Computed values

1. amorphous SiO2 surface with Si-CH3 species at an areal density of 4.1 nm⁻², O atom (in O4Ru; bonded to Ru, and to Si of the surface) of reacted RuO4 (turned into CH3O4Ru (with CH3 from the slab, on Si)), coverage = 0.69/nm2: r2SCAN ΔSCF on r2SCAN+rVV10 geometries (remark: its lab check passed, but had no case like this; one small patch, and a learned potential made the glass; other products may be lower) core-level O 1s binding energy (from the vacuum level of the adsorbate-free surface, calibrated to one measured line) 536.98 eV, core-level O 1s binding-energy shift (relative to the substrate's own line) -0.36 eV, initial-state part of the O 1s shift (relative to the substrate's own line) 0.34 eV, final-state (screening) part of the O 1s shift (relative to the substrate's own line) -0.70 eV